Calculated properties

transition-state theory on HSE06-D3(BJ)//r2SCAN+rVV10 gives the reaction O-H* + HfCl4 → O-HfCl3* + HCl at a full inhibitor layer of 3-hexyne (bound by hexyne + H* → C6H11*; 2.8 per nm²) on wurtzite-type CoO(0001) surface with a bridging OH coverage of 5.7 nm⁻² (model of the native oxide of Co) (surface cell area 1.40 nm², p = 10 Pa) (remark: not checked against measurements; from a constrained structure, not a true saddle; the true top may be higher; with estimated vibrations) an Arrhenius activation energy for reaction from the adsorbed state (250 °C) of 0.80 eV, a common logarithm of the forward reaction rate coefficient (per second, from the adsorbed state) at 250 °C of 3.9 and a log10 γ (γ = reaction probability per collision) at 250 °C of -9.4.
transition-state theory on optB88-vdW//r2SCAN+rVV10 gives the reaction O-H* + MoOCl4 → O-MoOCl3* + HCl on amorphous InGaZnO4 with 6.9 OH per nm² (1.16 nm² cell, gas at 10 Pa) (remark: r2SCAN+rVV10 missed its lab check on sticking probabilities; a higher saddle may lie on the way; an unconfirmed saddle; from a constrained structure, not a true saddle; includes a rearrangement of the surface; one patch of a glass that a learned potential made; the adsorbed molecule has a nearly broken bond; the slab has a lower form; with estimated vibrations) an Arrhenius activation energy for reaction from the adsorbed state (250 °C) of 1.56 eV and a common logarithm of the forward reaction rate coefficient (per second, from the adsorbed state) at 250 °C of -1.4.
transition-state theory on optB88-vdW//r2SCAN+rVV10 gives the reaction O-H* + Ru(tmm)(CO)3 → O-Ru(CO)3(tmm·H)* (Ru(tmm)(CO)3 = tricarbonyl(trimethylenemethane)ruthenium) at a full inhibitor layer of (3-aminopropyl)triethoxysilane (bound by APTES + H* → SiC7H18NO2* + C2H6O; 0.7 per nm²) on model SiOCH: methylated a-SiO$_2$, 2.8 Si-CH$_3$ nm⁻², 1.4 OH nm⁻² (surface cell area 1.45 nm², p = 10 Pa) (remark: not checked against measurements; one patch of a glass that a learned potential made; the slab may have a lower form; with estimated vibrations) an Arrhenius activation energy for reaction from the adsorbed state (250 °C) of 1.50 eV, a common logarithm of the forward reaction rate coefficient (per second, from the adsorbed state) at 250 °C of -1.3, a log10(k$_{rev}$/s⁻¹) at 250 °C of 3.9 and a log10 of the forward rate per site in s⁻¹ at 250 °C, ignoring the reverse reaction of -7.3.
transition-state theory on r2SCAN+rVV10 gives the reaction Si-H* + MoCl5 → Si-MoCl4* + HCl on hydrogen-terminated silicon (110) surface with one H atom on each topmost Si (surface cell area 1.25 nm², p = 10 Pa) (remark: this method missed its lab check on sticking probabilities; a spin crossing wasn't calculated) an Arrhenius activation energy for reaction from the adsorbed state (250 °C) of 1.05 eV, a log₁₀ of the Arrhenius prefactor for the surface reaction starting from the adsorbed state, in s⁻¹, at 250 °C of 15.0, a common logarithm of the forward reaction rate coefficient (per second, from the adsorbed state) at 250 °C of 4.9, a log10(k$_{rev}$/s⁻¹) at 250 °C of 13.0 and a log10 γ (γ = reaction probability per collision) at 250 °C of -8.5.
transition-state theory on rev-vdW-DF2//r2SCAN+rVV10 predicts that the reaction Hf(NMe2)4 → Hf(NMe2)3* + NMe2* (Hf(NMe2)4 = tetrakis(dimethylamido)hafnium) at a full inhibitor layer of butylsilane (bound by SiH3(nBu) → SiC4H10* + H2; 6.3 per nm²) on clean Ru(0001) (surface cell area 1.57 nm², p = 10 Pa) (remark: not checked against measurements; a surface atom is drawn up, over an unknown barrier; from a constrained structure, not a true saddle; its electronic state is in doubt; the inhibitors move aside, over an unknown barrier; the reference layer relaxed to a lower form; with estimated vibrations) has an Arrhenius activation energy for reaction from the adsorbed state (250 °C) of 6.96 eV, a common logarithm of the forward reaction rate coefficient (per second, from the adsorbed state) at 250 °C of -58.4 and a log10 γ (γ = reaction probability per collision) at 250 °C of -73.0.
transition-state theory on optB88-vdW//r2SCAN+rVV10 predicts that the reaction OH* + OctSH → C8H17S* + H2O (OctSH = 1-octanethiol) on amorphous HfO$_2$ surface with an OH density of 6.7 nm⁻² (surface cell area 2.39 nm², p = 10 Pa) (remark: r2SCAN+rVV10 missed its lab check on sticking probabilities; a lower path may exist; one patch of a glass that a learned potential made) has an Arrhenius activation energy for reaction from the adsorbed state (250 °C) of 0.55 eV, a common logarithm of the forward reaction rate coefficient (per second, from the adsorbed state) at 250 °C of 6.9, a log10(k$_{rev}$/s⁻¹) at 250 °C of 12.0 and a log10 γ (γ = reaction probability per collision) at 250 °C of -0.9.
transition-state theory on rev-vdW-DF2//r2SCAN+rVV10 gives the reaction MoOF3* + H2 → MoHOF2* + HF on AlN(0001) with every outermost Al atom capped by NH$_2$ or NH$_3$ in a 3:1 ratio, after MoOF$_4$ reacts at N-H* to give N-MoOF$_3$* and HF (surface cell area 1.00 nm², p = 10 Pa) (remark: not checked against measurements; the polar slab has an unscreened field; the precursor's own reaction is doubtful; the reference surface relaxed to a lower form) an Arrhenius activation energy for reaction from the adsorbed state (250 °C) of 1.34 eV, a common logarithm of the forward reaction rate coefficient (per second, from the adsorbed state) at 250 °C of -2.7, a log10(k$_{rev}$/s⁻¹) at 250 °C of 9.8, an E$_a$ for desorption of the gaseous product (Arrhenius, 250 °C) of 0.42 eV, a log10 of the desorption rate constant of the gaseous product in s⁻¹ at 250 °C of 11.0 and a log10 γ (γ = reaction probability per collision) at 250 °C of -16.0.
transition-state theory on optB88-vdW//r2SCAN+rVV10 gives the reaction Ru(tmm)(CO)3 → Ru(tmm)(CO)2* + CO (Ru(tmm)(CO)3 = tricarbonyl(trimethylenemethane)ruthenium) on Cl/NH-terminated β-Si$_3$N$_4$(0001) (6.0 Cl nm⁻², 6.0 NH nm⁻²) (surface cell area 1.50 nm², p = 10 Pa) (remark: r2SCAN+rVV10 missed its lab check on sticking probabilities) an Arrhenius activation energy for reaction from the adsorbed state (250 °C) of 1.72 eV, a common logarithm of the forward reaction rate coefficient (per second, from the adsorbed state) at 250 °C of -2.9, a log10(k$_{rev}$/s⁻¹) at 250 °C of 9.8 and a log10 γ (γ = reaction probability per collision) at 250 °C of -16.1.
transition-state theory on optB88-vdW//r2SCAN+rVV10 predicts that the reaction [C4H9S]* + Ru(EtCp)2 → EtCp* + [C4H9S]Ru(EtCp) (Ru(EtCp)2 = bis(ethylcyclopentadienyl)ruthenium) at a full inhibitor layer of butanethiol (bound by BuSH → C4H9S* + ½ H2; 5.3 per nm²), less one molecule per cell, on W(110) surface covered by half a monolayer of oxygen on triply coordinated sites in a (2×1) pattern (surface cell area 1.70 nm², p = 10 Pa) (remark: not checked against measurements; a lower path may exist; from a constrained structure, not a true saddle; the reference layer relaxed to a lower form; with estimated vibrations) has an Arrhenius activation energy for reaction from the adsorbed state (250 °C) of 4.77 eV, a common logarithm of the forward reaction rate coefficient (per second, from the adsorbed state) at 250 °C of -32.4 and a log10 γ (γ = reaction probability per collision) at 250 °C of -42.9.
transition-state theory on r2SCAN+rVV10 gives the reaction Ru(EtCp)2 → C14H17Ru* + H* (by C-H scission; Ru(EtCp)2 = bis(ethylcyclopentadienyl)ruthenium) on clean Ta(110) (surface cell area 1.23 nm², p = 10 Pa) (remark: this method missed its lab check on sticking probabilities; the adsorbed molecule has a nearly broken bond; with estimated vibrations) an Arrhenius activation energy for reaction from the adsorbed state (250 °C) of 0.89 eV, a log₁₀ of the Arrhenius prefactor for the surface reaction starting from the adsorbed state, in s⁻¹, at 250 °C of 14.1 and a common logarithm of the forward reaction rate coefficient (per second, from the adsorbed state) at 250 °C of 5.6.
transition-state theory on optB88-vdW//r2SCAN+rVV10 gives the reaction Ru(PhEt)(Et-chd) → C16H21Ru* + H* (by C-H scission, with further changes of bonds; Ru(PhEt)(Et-chd) = (1-ethyl-1,4-cyclohexadiene)(ethylbenzene)ruthenium) on bare C54-TiSi2(001) (1.57 nm² cell, gas at 10 Pa) (remark: r2SCAN+rVV10 missed its lab check on sticking probabilities; a lower path may exist; crowded by its periodic images; other bonds change too; the adsorbed molecule has a nearly broken bond; the slab has a lower form) an Arrhenius activation energy for reaction from the adsorbed state (250 °C) of 0.64 eV and a common logarithm of the forward reaction rate coefficient (per second, from the adsorbed state) at 250 °C of 5.8.
transition-state theory on ωB97M-V//r2SCAN+rVV10 gives the reaction Ru(C5H5)(CO)2* + H2 → RuH(C5H5)(CO)2* + H* (with that H on an atom that held the fragment, and then RuC7H6O2 leaves to the gas) on amorphous WO3 with 4.1 OH per nm² (a model of tungsten's native oxide), carrying the product of O-H* + RuCpEt(CO)2 → O-Ru(C5H5)(CO)2* + C2H6 (surface cell area 1.46 nm², p = 10 Pa) (remark: not checked against measurements; one patch of a glass that a learned potential made; the precursor's own reaction is doubtful) an Arrhenius activation energy for reaction from the adsorbed state (250 °C) of 1.10 eV, a common logarithm of the forward reaction rate coefficient (per second, from the adsorbed state) at 250 °C of 1.8, a log10(k$_{rev}$/s⁻¹) at 250 °C of 3.3, an E$_a$ for desorption of the gaseous product (Arrhenius, 250 °C) of 0.84 eV, a log10 of the desorption rate constant of the gaseous product in s⁻¹ at 250 °C of 9.9 and a log10 γ (γ = reaction probability per collision) at 250 °C of -11.5.